{"compound": "AlB2Ti2", "space_group": "Cmmm", "method": "r2SCAN meta-GGA", "net magnetic moment μ [μB per atom]": 0.0}
{"compound": "CsCrTe2", "space_group": "R-3m", "method": "r2SCAN meta-GGA", "vertical energy spacing from the valence band edge to the next band below [eV]": 0.00, "smallest splitting between the lowest and next conduction bands near the conduction band minimum [eV]": 0.55, "minimum VB1–VB2 splitting over states near the VBM [eV]": 0.00}
{"compound": "CCl2Lu2", "space_group": "P3m1", "method": "r2SCAN+rVV10, averaged at 300 K", "average effective mass of holes [m₀]": 2.50}
{"compound": "LuRh3", "space_group": "Pm-3m", "method": "r2SCAN meta-GGA", "smallest principal value of ħω_p [eV]": 5.86, "flat-surface solar absorptance [%]": 27, "Q_LSP (−ε′/ε″) at 633 nm": 0.91, "power reflection coefficient at 633 nm [%]": 75, "daylight transmittance at a film thickness of 10 nm [%]": 20}